Calculated properties

- cubic CdF₂(111)/monoclinic Gd₃BiO₃(001) interface: r²SCAN+rVV10 with HSE06 band edges (remark: 4f levels left out) valence band offset (CdF₂ relative to Gd₃BiO₃) -5.23 eV, conduction band offset (CdF₂ relative to Gd₃BiO₃) -0.629 eV
- tetragonal Ba₂OTe(001)/tetragonal Si₃Ge(110) [diamond structure (100)] interface: r²SCAN+rVV10 with HSE06 band edges valence band offset (Ba₂OTe relative to Si₃Ge) -1.06 eV, conduction band offset (Ba₂OTe relative to Si₃Ge) 0.534 eV
- P21/m HfSe3(001) on Pnma CaSc2O4(001): r²SCAN+rVV10 with HSE06 band edges valence band offset (HfSe₃ relative to CaSc₂O₄) 0.922 eV, conduction band offset (HfSe₃ relative to CaSc₂O₄) -3.45 eV
- monoclinic As₂Se₃(010)/cubic BAs(110) interface: r²SCAN+rVV10 with HSE06 band edges valence band offset (As₂Se₃ relative to BAs) -0.166 eV, conduction band offset (As₂Se₃ relative to BAs) 0.0443 eV
- columbite CaNb₂O₆(010)/cubic Si(110) interface: r²SCAN+rVV10 with HSE06 band edges valence band offset (CaNb₂O₆ relative to Si) -4.32 eV, conduction band offset (CaNb₂O₆ relative to Si) -0.148 eV
- columbite CaNb₂O₆(100)/tetragonal ZnGa₂Se₄(100) interface: r²SCAN+rVV10 with HSE06 band edges valence band offset (CaNb₂O₆ relative to ZnGa₂Se₄) 1.63 eV, conduction band offset (CaNb₂O₆ relative to ZnGa₂Se₄) 4.49 eV
- rhombohedral KLuS₂(101̄4)/orthorhombic CsPbBr₃(010) interface: r²SCAN+rVV10 with HSE06 band edges valence band offset (KLuS₂ relative to CsPbBr₃) -0.382 eV, conduction band offset (KLuS₂ relative to CsPbBr₃) 1.23 eV
- cubic RbAu(110)/hexagonal MoSe₂(0001) interface: r²SCAN+rVV10 with HSE06 band edges valence band offset (RbAu relative to MoSe₂) 1.63 eV, conduction band offset (RbAu relative to MoSe₂) 0.406 eV
- cubic InSb(110)/tetragonal InGaAs₂(112) [zincblende (110)] interface: r²SCAN+rVV10 with HSE06 band edges valence band offset (InSb relative to InGaAs₂) 0.212 eV, conduction band offset (InSb relative to InGaAs₂) -0.258 eV
- tetragonal Ba₂ZrO₄(001)/trigonal MgI₂(0001) interface: r²SCAN+rVV10 with HSE06 band edges valence band offset (Ba₂ZrO₄ relative to MgI₂) 1.66 eV, conduction band offset (Ba₂ZrO₄ relative to MgI₂) 2.13 eV
- rhombohedral BaNiF₆(101̄0)/hexagonal CdSe(112̄0) interface: r²SCAN+rVV10 with HSE06 band edges valence band offset (BaNiF₆ relative to CdSe) -3.06 eV, conduction band offset (BaNiF₆ relative to CdSe) -0.534 eV
- cubic LaAlO₃(110)/monoclinic Bi₂Se₃O₁₀(100) interface: r²SCAN+rVV10 with HSE06 band edges valence band offset (LaAlO₃ relative to Bi₂Se₃O₁₀) 0.823 eV, conduction band offset (LaAlO₃ relative to Bi₂Se₃O₁₀) 1.00 eV
- fluorite CaF₂(111)/rhombohedral AgScO₂(0001) interface: r²SCAN+rVV10 with HSE06 band edges valence band offset (CaF₂ relative to AgScO₂) -5.86 eV, conduction band offset (CaF₂ relative to AgScO₂) 0.114 eV
- cubic CdTe(110)/rhombohedral Ba₃As₂O₈(011̄2) interface: r²SCAN+rVV10 with HSE06 band edges valence band offset (CdTe relative to Ba₃As₂O₈) 2.62 eV, conduction band offset (CdTe relative to Ba₃As₂O₈) -2.36 eV
- TiO₂(100) [P4₂/mnm]/orthorhombic Sr₃P₄(010) interface: r²SCAN+rVV10 with HSE06 band edges valence band offset (TiO₂ relative to Sr₃P₄) -2.40 eV, conduction band offset (TiO₂ relative to Sr₃P₄) -0.526 eV
- rock-salt CdO(100)/tetragonal SnO₂(100) interface, lattice match 3: r²SCAN+rVV10 with HSE06 band edges valence band offset (CdO relative to SnO₂) 1.49 eV, conduction band offset (CdO relative to SnO₂) -0.485 eV
- monoclinic TiS₃(001)/cubic Sc₂O₃(110) interface: r²SCAN+rVV10 with HSE06 band edges valence band offset (TiS₃ relative to Sc₂O₃) 0.493 eV, conduction band offset (TiS₃ relative to Sc₂O₃) -4.11 eV
- R-3m Sb2Te2Se(0001) on P42/mnm SnO2(101): r²SCAN+rVV10 with HSE06 band edges valence band offset (Sb₂Te₂Se relative to SnO₂) 2.96 eV, conduction band offset (Sb₂Te₂Se relative to SnO₂) 0.311 eV
- orthorhombic MgB₄(100)/chalcopyrite CuBS₂(110) interface: r²SCAN+rVV10 with HSE06 band edges valence band offset (MgB₄ relative to CuBS₂) 1.26 eV, conduction band offset (MgB₄ relative to CuBS₂) -0.801 eV
- hexagonal BN(0001)/orthorhombic KO(110) interface: r²SCAN+rVV10 with HSE06 band edges valence band offset (BN relative to KO) -1.02 eV, conduction band offset (BN relative to KO) 0.264 eV
- trigonal GaPO₄(0001)/hexagonal BN(0001) interface: r²SCAN+rVV10 with HSE06 band edges valence band offset (GaPO₄ relative to BN) -2.14 eV, conduction band offset (GaPO₄ relative to BN) -0.946 eV
- R-3m RbTbS2(10-14) on Fm-3m SrO(100): r²SCAN+rVV10 with HSE06 band edges (remark: 4f levels left out) valence band offset (RbTbS₂ relative to SrO) 0.990 eV, conduction band offset (RbTbS₂ relative to SrO) -0.659 eV
- cubic CuI(100)/cubic BaSnO₃(100) interface, lattice match 2: r²SCAN+rVV10 with HSE06 band edges valence band offset (CuI relative to BaSnO₃) 1.53 eV, conduction band offset (CuI relative to BaSnO₃) 1.50 eV
- cubic Cu₃NbSe₄(100)/cubic SrTiO₃(100) interface: r²SCAN+rVV10 with HSE06 band edges valence band offset (Cu₃NbSe₄ relative to SrTiO₃) 1.22 eV, conduction band offset (Cu₃NbSe₄ relative to SrTiO₃) 0.0292 eV